{"compound": "C54 RuAl2", "system": "Fe atom occupying an Al lattice site (Fe_Al), substitution level 1/32", "method": "DFT-r2SCAN", "substitution energy [eV]": 1.85}
{"compound": "GdMnSi", "space_group": "P4/nmm, No. 129", "system": "As atom occupying a Si lattice site (As_Si), substitution level 1/8", "method": "DFT-r2SCAN", "substitution energy [eV]": -1.71}
{"compound": "MgPSe3", "space_group": "R-3, No. 148", "system": "atomically thin sheet, 3 ML", "method": "optB86b-vdW", "ionization potential (IP) [eV]": 6.07}
{"compound": "Sc6RuP2(10-10) surface", "space_group": "P-62m, No. 189", "system": "18.5 Å slab", "method": "DFT (LDA)", "remark": "doubtful: it includes the strain energy of another functional's geometry", "surface energy [J/m2]": 1.13}
{"compound": "Mg2AgGa8", "space_group": "Cmmm, No. 65", "system": "Ge atom occupying a Ga lattice site (Ge_Ga) (site 3 of 3), substitution level 1/24", "method": "DFT-PBEsol", "DOS within ~0.4 eV of E_F [states/eV per atom]": 0.358}
{"compound": "TiSiC2", "space_group": "P-4m2", "system": "B substituting for C, 1 in 16", "method": "DFT-r2SCAN", "cell parameter a [Å]": 3.199, "lattice constant c [Å]": 4.641, "⟨d_NN⟩ (dopant site, 4-fold coordination) [Å]": 2.079, "change in average atomic volume [%]": 1.135}
{"compound": "CaZnO2(10-10) surface", "space_group": "P3121, No. 152", "system": "6.3 Å slab", "method": "PBEsol+D3(BJ)", "ionization potential (IP) [eV]": 4.53}
{"compound": "GdScGe", "space_group": "I4/mmm, No. 139", "method": "DFT-PBEsol", "calculated bandgap [eV]": 0.00}
{"compound": "CuInTe2", "space_group": "I-42d", "system": "Ni substituting for Cu, 1 in 10", "method": "PET-OMat-S (machine-learned potential)", "substitution energy [eV]": 0.39}
{"compound": "Hf3PtS8", "space_group": "P2/m, No. 10", "system": "atomically thin sheet, 2 ML", "method": "rVV10", "direction-averaged hole mass m_h (harmonic mean) [m0]": 0.491}
{"compound": "Ge5Te6", "space_group": "C2/m, No. 12", "system": "In atom occupying a Ge lattice site (In_Ge) (site 2 of 3), substitution level 1/15", "method": "DFT-HSE06", "DOS within ~0.4 eV of E_F [states/eV per atom]": 0.381}
{"compound": "ZrTiN2", "space_group": "P-3m1", "method": "PBEsol+DMFT", "highest long-lived on-site d-electron moment in the paramagnetic (PM) phase [μB]": 0.075, "largest instantaneous d-electron local moment [μB]": 1.409}
{"compound": "Ca2Pd4AlGe3", "space_group": "P-4m2, No. 115", "system": "neutral Pd vacancy (V_Pd) (site 3 of 3), 30-site supercell", "method": "DFT-PBEsol", "DOS within ~0.4 eV of E_F [states/eV per atom]": 0.512}
{"compound": "Ta2Pd9Zn", "space_group": "P4/mmm, No. 123", "system": "neutral Pd on the Ta site (Pd_Ta), 24-atom simulation cell, with respect to the elemental phases", "method": "DFT-r2SCAN", "formation enthalpy [eV]": 1.69}
{"compound": "La2IrPd", "space_group": "Fm-3m", "system": "Ni substituting for Ir, 1 in 8", "method": "DFT-HSE06", "DOS within ~0.4 eV of E_F [states/eV per atom]": 0.501}
{"compound": "ZrTiPd2", "space_group": "P4/mmm", "system": "(110) surface, 10.8 Å film", "method": "HSEsol", "workfunction [eV]": 3.89}